First-principles data

Task: estimate the DFT-PBEsol result for rhombohedral Ni4 Pt1 U1 (space group R3m, no. 160) (remark: doubtful).
Answer: N(E) within ~0.4 eV of EF 1.185 states/eV per atom

Q: What does DFT-PBEsol give for Be substituting for Ge in beta-MoGe2 (space group I4/mmm) (1 in 18)?
A: The N(E) within ~0.4 eV of EF is 0.305 states/eV per atom.

Task: estimate the r²SCAN+SOC result for Ta substituting for Al in purple plague (AuAl2) (space group Fm-3m) (1 in 32) (remark: doubtful).
Answer: N(E) within ~0.4 eV of EF 0.301 states/eV per atom

Task: estimate the BEEF-vdW result for Ba2AuGa3Al4 (space group P-4m2).
Answer: N(E) within ~0.4 eV of EF 0.371 states/eV per atom

Q: What does DFT-PBEsol give for Bi substituting for Nb (site 2 of 2) in monoclinic Nb6C5 (space group C2/m) (1 in 18)?
A: The N(E) within ~0.4 eV of EF is 0.329 states/eV per atom.

Q: What does BEEF-vdW give for Co8PdS8 (space group I4/mmm)?
A: The N(E) within ~0.4 eV of EF is 0.517 states/eV per atom.

Q: What does r²SCAN+D3(BJ) give for trigonal N5 Nb3 Ta1 V1 (space group P3m1, no. 156)?
A: The N(E) within ~0.4 eV of EF is 0.144 states/eV per atom.

Task: estimate the mBEEF result for a neutral Fe vacancy in rhombohedral Fe3 Mg2 P1 (space group R-3m, no. 166) (periodic cell with 24 atoms) (remark: not the ground state).
Answer: N(E) within ~0.4 eV of EF 0.601 states/eV per atom, spin polarization near the Fermi level -34.15 %, net μ_spin per cell 23.38 μ_B and maximum spin magnetic moment on a single atom 2.326 μ_B

Q: What does WC give for Au substituting for Pd in PdPtNi2Ge2 (space group P4mm) (1 in 4)?
A: The N(E) within ~0.4 eV of EF is 0.300 states/eV per atom.

Q: What does DFT-PBEsol give for Nb on the Fe site in tetragonal Fe1 Sn2 (space group I4/mcm, no. 140) (1 out of 8) (remark: not the ground state)?
A: The N(E) within ~0.4 eV of EF is 0.650 states/eV per atom, the spin polarization near the Fermi level is -26.85 %, the net μ_spin per cell is 9.49 μ_B and the maximum spin magnetic moment on a single atom is 1.777 μ_B.

Q: What does DFT-r2SCAN give for tetragonal Ba1 La1 N5 Zr2 (space group P4/mmm, no. 123)?
A: The N(E) within ~0.4 eV of EF is 0.568 states/eV per atom.

Task: estimate the HISS result for Sn on the Ga site (site 2 of 3) in tetragonal Ga4 Pt1 Rh3 Sr2 (space group P-4m2, no. 115) (1 out of 16).
Answer: N(E) within ~0.4 eV of EF 0.289 states/eV per atom

Q: What does r²SCAN-L give for cubic Al2 Fe1 (space group Fd-3m, no. 227)?
A: The N(E) within ~0.4 eV of EF is 0.649 states/eV per atom.

Q: What does DFT-HSE06 give for Be substituting for Co in C15 NbCo2 (space group Fd-3m) (1 in 16)?
A: The N(E) within ~0.4 eV of EF is 0.776 states/eV per atom.

Q: What does DFT-PBEsol give for Zr on the Nb site in tetragonal Mg4 Nb1 Rh5 (space group P4/mmm, no. 123) (1 out of 4)?
A: The N(E) within ~0.4 eV of EF is 0.586 states/eV per atom.

Q: What does DFT-r2SCAN give for Cu on the Pd site (next to 6 Ag and 6 Pd) in trigonal Ag3 Pd2 Pt1 (space group P-3m1, no. 164) (dopant: Cu, 8.33%) (remark: doubtful)?
A: The N(E) within ~0.4 eV of EF is 0.565 states/eV per atom.

Q: What does DFT-r2SCAN give for a neutral interstitial H atom in hexagonal Hf2 Sb3 Zr3 (space group P6_3/mcm, no. 193) (periodic cell with 32 atoms)?
A: The N(E) within ~0.4 eV of EF is 0.698 states/eV per atom.

Q: What does SOGGA give for NbRu3Si2 (space group P4/mmm) (remark: doubtful)?
A: The N(E) within ~0.4 eV of EF is 0.561 states/eV per atom.

Q: What does DFT-HSE06 give for Cu substituting for Ir in MoIr3 (space group P63/mmc) (1 in 18)?
A: The N(E) within ~0.4 eV of EF is 0.486 states/eV per atom.

Task: estimate the mBEEF result for a neutral In vacancy in SrCaPd4In2 (space group P-6m2) (32-atom cell).
Answer: N(E) within ~0.4 eV of EF 0.422 states/eV per atom

Q: What does OFR2 give for As substituting for Rh in Nb3Rh (space group Pm-3n) (1 in 8)?
A: The N(E) within ~0.4 eV of EF is 0.862 states/eV per atom.

Q: What does DFT-PBEsol give for Cl on the S site in rhombohedral Bi1 Rh1 S2 (space group R-3m, no. 166) (1 out of 14)?
A: The N(E) within ~0.4 eV of EF is 0.242 states/eV per atom.

Q: What does DFT-r2SCAN give for Si3C2Ge (space group P-4m2)?
A: The N(E) within ~0.4 eV of EF is 0.149 states/eV per atom.

Q: What does MS-B86bl give for NbAgIn2 (space group P4/mmm)?
A: The N(E) within ~0.4 eV of EF is 0.344 states/eV per atom.

Q: What does DFT (LDA) give for Heusler FeCo2Ge (space group Fm-3m)?
A: The N(E) within ~0.4 eV of EF is 1.235 states/eV per atom, the spin polarization near the Fermi level is -65.86 % and the maximum spin magnetic moment on a single atom is 2.547 μ_B.

Q: What does DFT-r2SCAN give for a neutral Ti vacancy (site 3 of 4) in Ti3Se5 (space group P-1) (32-atom cell)?
A: The N(E) within ~0.4 eV of EF is 0.519 states/eV per atom.

Task: estimate the DFT-PBEsol result for tetragonal Mg2 Ni1 Pd1 (space group P4/mmm, no. 123).
Answer: N(E) within ~0.4 eV of EF 0.361 states/eV per atom

Q: What does DFT-r2SCAN give for orthorhombic H2 O5 Sr3 V2 (space group Immm, no. 71) (remark: not the ground state)?
A: The N(E) within ~0.4 eV of EF is 0.187 states/eV per atom, the spin polarization near the Fermi level is 99.43 % and the maximum spin magnetic moment on a single atom is 1.469 μ_B.

Q: What does revTPSS give for S substituting for P in Ta3AsP2 (space group P-6m2) (1 in 8)?
A: The N(E) within ~0.4 eV of EF is 0.192 states/eV per atom.

Task: estimate the HSE06+D3(BJ) result for Rh on the Ta site (site 1 of 2) in 4Hb-TaS2 (1 out of 12) (remark: doubtful: the cells may differ in a second way, such as a distortion that only some of them made, so their differences needn't come from the stated change).
Answer: N(E) within ~0.4 eV of EF 0.354 states/eV per atom

Task: estimate the rev-vdW-DF2 result for trigonal Pd2 Pt1 Te6 (space group P-3m1, no. 164).
Answer: N(E) within ~0.4 eV of EF 0.440 states/eV per atom

Task: estimate the SOGGA result for MnAuCuAl (space group F-43m) (remark: doubtful).
Answer: N(E) within ~0.4 eV of EF 0.340 states/eV per atom and spin polarization near the Fermi level -18.85 %